When orthorhombic SnGe2O4 (Pmc21) is calculated with MACE-MPA-0 (machine-learned potential), the volume is 14.4 Å³/atom. We ran MACE-MPA-0 (machine-learned potential) on tetragonal Zr3Ru2Fe (P4/mmm) (at 12 GPa) and found that its volume is 16.1 Å³/atom. When trigonal CsMgBiBr6 (P-31c) is calculated with DFT-PBEsol, the volume is 39.4 Å³/atom. We ran DFT-r2SCAN on cubic K2ZrTaC6 (Fm-3m) and found that its volume is 16.7 Å³/atom.